Calculated properties

According to DFT-PBEsol, WGe2 (space group I4/mmm) has a calculated electronic band gap of 0.00 eV.